Calculated properties

compound & symmetry & functional & avg. Bader vol. (Rb) [Å³] & avg. Bader vol. (Gd) [Å³] & avg. Bader vol. (I) [Å³] \\
\hline
monoclinic GdRb3I6 & C2, monoclinic & r2SCAN+rVV10 & 30.3 & 18.5 & 57.7 \\